near-interfacial H_i defect in an a-HfO$_{2}$/a-In$_{2}$O$_{3}$ stack, 0.6 Å into the amorphous In2O3 from interface 1, bonded to 1 O at charge +1, bonded to 2 Hf + 1 In at charge -1 by HSE06 (remark: one site in one model; one charge is only metastable; its depth differs with its charge; this method missed its lab check; includes rebonding) => optical (vertical) transition level ε$_{opt}$(0→+1) with respect to the valence band maximum of amorphous In$_{2}$O$_{3}$ 0.39 eV, reorganisation energy released in charge state +1 after vertical charge transition from 0 5.09 eV, offset ΔQ of the potential energy minima in the configuration coordinate diagram, +1/0 5.1 amu^½ Å